First-principles data

Q: What does GFN1-xTB (tight binding) give for monoclinic Ti6CN5 in P2/m (under uniaxial strain of +3% in the [010] direction)?
A: The E_strain is 7.419 meV/atom and the uniaxial stress (+ tensile, − compressive) is 7.624 GPa.